DFT-PBE run on intermetallic OsFeNi6 (C2/m), neutral Fe_Os defect, periodic cell with 32 atoms finished: average nearest-neighbor outward relaxation at the defect site = -0.002 Å, maximum host-atom displacement Δr_max = 0.018 Å
DFT-PBEsol run on Sn3Si5 (Amm2), Ga substituting for Sn (site 2 of 3), 1 in 12 finished: substitution energy E_sub = -0.4 eV
optB86b-vdW run on GeSc2SeTe3 (Imm2), (100) slab, 14.5 Å slab finished: E_vac − E_CBM = 4.4 eV
DFT (LDA) run on TaMoSe4 (P-6m2), under -0.75% of biaxial strain in the (0001) plane finished: electronic density of states near the Fermi level (within about 0.4 eV) = 0.376 states/eV per atom
HSE06@PBE run on Li4SiGeO6 (Cm), (010) surface, 9.5 Å film finished: calculated VBM–CBM gap = 5.9 eV
DFT-PBEsol run on PbTe (I4/mmm), under +1% of biaxial strain in the (001) plane finished: lattice parameter a = 4.602 Å, c = 6.439 Å
DFT-PBE run on MgHgS2 (R3m), P substituting for S (next to 1 Hg and 3 Mg), 1 in 14 finished: substitution energy E_sub = 2.7 eV
WC run on KO3Br (R3m), (11-20) slab, 11.8 Å slab finished: E_vac − E_VBM = 6.5 eV
RPBE run on aluminum, (001) slab, 10.1 Å slab finished: E_vac − EF = 4.3 eV [experiment: work function 4.41 eV (fcc, (001) face)]
revTPSS run on Pb4S2SeTe (C2/m) finished: calculated Eg (direct) = 0.489 eV
rigid-ion Morse (force field) run on B4 magnesium oxide, (11-20) slab, 16.5 Å slab finished: specific surface energy = 1.3 J/m2 [experiment: MgO (Fm-3m): mean surface energy 1 J/m² (298 K, in vacuum or inert gas)]
DFT-PBEsol run on hafnium tin oxide HfSnO4 (Cmmm), (100) slab, 6.8 Å slab finished: E_vac − E_VBM = 7.7 eV
DFT-PBE run on VN (F-43m) finished: formation energy per atom = -0.9 eV/atom [experiment: VN (Fm-3m): formation enthalpy -217.5 kJ/mol (298 K)]
DFT (LDA) run on strontium palladium phosphide SrPd2P2 (I4/mmm), (100) slab, 4.2 Å slab (remark: doubtful: it includes the strain energy of another functional's geometry) finished: specific surface energy = 1.0 J/m2
PBE0 run on ordered CdTe0.25Se0.75 (P-43m) finished: calculated VBM–CBM gap = 1.9 eV
DFT-PBEsol run on thallium metavanadate (R-3) finished: calculated density = 4.180 g/cm³, mean nearest-neighbour (NN) spacing = 1.783 Å, lattice parameter a = 5.896 Å, c = 24.02 Å, mean Tl–neighbor distance (3 nearest neighbors) = 2.163 Å [experiment: TlVO3 (Pbcm): density 6.09 g/cm³ (290 K)]
PW91 run on Pb5S3Se2 (Immm), (010) surface, 9.2 Å film (remark: doubtful: it includes the strain energy of another functional's geometry) finished: specific surface energy = 0.3 J/m2
DFT-PBEsol run on Al6P2SbAs3 (Cm) (remark: doubtful: it includes the strain energy of another functional's geometry) finished: formation energy per atom = -0.4 eV/atom
vdW-DF-cx run on Ba3NP (Pm-3m) finished: cell volume per atom = 30 Å^3/atom
PW91 run on cubic antiperovskite Na3OCl finished: electron effective mass m* = 0.36 m0
DFT-PBEsol run on ordered Mg0.5Zn0.5O (P-4m2), neutral V_Zn defect, periodic cell with 32 atoms finished: total magnetic moment per cell = 2 μB, largest on-site spin moment = 0.268 μB
PW91 run on Si3C (Pmn21), (100) slab, 8.4 Å slab finished: E_vac − EF = 4.9 eV
DFT-r2SCAN run on magnesium zinc selenide MgZn2Se3 (Imm2), (010) slab, 12.2 Å slab finished: E_vac − E_VBM = 6.3 eV
AM05 run on θ-Al2Cu, Ag_Cu defect, 1 in every 8 substituted (remark: doubtful: it includes the strain energy of another functional's geometry) finished: substitution energy E_sub = 0.8 eV
DFT-HSE06 run on BiSbSeTe2 (R3m) finished: calculated largest spacing between adjacent energy levels near the Fermi level = 0.413 eV, calculated energy separation between the highest filled and lowest empty states = 0.413 eV
PET-MAD-S 1.6 (machine-learned potential) run on titanium carbide Ti8C5 (R-3m), Hf_Ti defect (3-fold site), 1 in every 16 substituted finished: substitution energy E_sub = 0.3 eV
PW91 run on intermetallic CoAg2Cu (C2/m), (010) slab, 8.0 Å slab (remark: doubtful: it includes the strain energy of another functional's geometry) finished: specific surface energy = 1.2 J/m2
DFT-PBE run on potarite (PdHg) (P4/mmm), (110) surface, 12.7 Å film (remark: doubtful: it includes the strain energy of another functional's geometry) finished: specific surface energy = 0.6 J/m2
r2SCAN+D3(BJ)-ATM run on NbWS2Se2 (Cm), sheet, 1 layer finished: electronic density of states near the Fermi level (within about 0.2 eV) = 0.493 states/eV per atom
DFT-PBEsol run on yttrium indium nitride Y2InN3 (I4/mmm), neutral Li_i defect, periodic cell with 30 atoms (remark: doubtful: the moment doesn't fit the electron count, so bands are partly filled on this k-mesh) finished: total magnetic moment per cell = 0.592 μB, largest on-site spin moment = 0.037 μB
DFT-PBE run on TaSe2, sheet finished: E_vac − EF = 4.6 eV
MS2 run on disilicon dinitride oxide (Cmc21), Ga_Si defect, Ga doping level: 25% finished: calculated largest spacing between adjacent energy levels near the Fermi level = 4.714 eV, calculated energy separation between the highest filled and lowest empty states = 0.000 eV